Computed values

KRaAmWO6 (F-43m) by r²SCAN shifted to the HSE06 gap => refractive index in the long-wavelength limit 2.15, optical dielectric constant 4.61, refractive index at 589 nm 2.28, direct optical absorption onset E_onset at 1 μm⁻¹ 2.41 eV, computed excess of the optical onset over the energy gap 0.23 eV, direct optical absorption onset E_onset at 10 μm⁻¹ 2.86 eV
Y2PdAg (P4/mmm) by r2SCAN => maximum ρλ over the transport axes 9.99 ×10⁻¹⁶ Ω m²
Sr2GeS4 (Ama2) by r²SCAN+rVV10 => elastic tensor component C11 64.0 GPa, elastic tensor component C12 23.1 GPa, elastic tensor component C13 34.7 GPa, elastic tensor component C22 58.0 GPa, elastic tensor component C23 21.2 GPa, elastic tensor component C33 86.3 GPa
Na3Li2I3Br2 (I4/mmm) by r²SCAN+rVV10 => basal-plane hole effective mass 1.4 m0
MnPd3Ga (C2/c) by r2SCAN => magnetic moment per atom 0.00 μB per atom
NbMnB3 (Cmcm) by r2SCAN => incompressibility 258 GPa
Fr2(OH)Br (P2_1/m) by r²SCAN+rVV10 shifted to the HSE06 gap => principal refractive index at 589 nm (30° from a) 1.70, refractive index n_b at 589 nm 1.70, refractive index (589 nm, 11° from c) 1.72
Ti2PdCu (Pmmm) by r2SCAN => formation energy from the elements -0.31 eV atom⁻¹
NaLiTcO4 (Cmcm) by r2SCAN => m_h* (∥ a) 7.6 m0
Na2AlF5 (Cmcm) by r2SCAN => energy spacing of the two uppermost valence bands 0.00 eV
LuCr2Si2 (I4/mmm) by r2SCAN => plasma frequency 3.12 eV, RMS Fermi velocity 3.68 ×10⁵ m/s, ρ_0λ product 20.5 ×10⁻¹⁶ Ω m², smallest intraband plasma frequency 2.66 eV, maximum plasma frequency 3.33 eV, product of resistivity and electron mean free path along the most favourable axis 18.5 ×10⁻¹⁶ Ω m²
cobaltomenite (CoSeO3·2H2O) by r²SCAN+U shifted to the HSE06 gap => refractive index in the long-wavelength limit 1.74, optical dielectric constant 3.02, refractive index at 589 nm 1.76, zero-frequency electronic birefringence Δn(0) 0.083, birefringence at a wavelength of 589 nm 0.089, Abbe value 42; vs experiment: refractive index 1.728 (cobaltomenite, at 589 nm, single value for biaxial crystal)